DFT results

PET-MAD-S 1.6 (machine-learned potential) run on beta1-Cu3Al in Fm-3m finished: average volume per atom = 12.0 Å^3/atom